Calculated properties

According to PET-OMAD-S (machine-learned potential), InAl2P2Sb [P3m1, No. 156] (+2.4% (0001) biaxial strain) has a mean atomic volume of 25.2 Å³ per atom.